1. amorphous SiO$_2$ surface with an OH density of 4.1 nm⁻², reaction [C2F3O2]* + Ru(tmm)(CO)3 → [C2F3O2]Ru(tmm)(CO)2* + CO (Ru(tmm)(CO)3 = tricarbonyl(trimethylenemethane)ruthenium) at a full inhibitor layer of CF3COOH (bound by CF3COOH + OH* → C2O2F3* + H2O; 3.4 per nm²), less one molecule per cell,, A = 1.45 nm² per cell: r²SCAN+rVV10 (remark: an unconfirmed saddle; one patch of a glass that a learned potential made; the slab has a lower form) reacting Ru···O separation at the transition state 2.78 angstrom, reacting Ru···C separation at the transition state 3.16 angstrom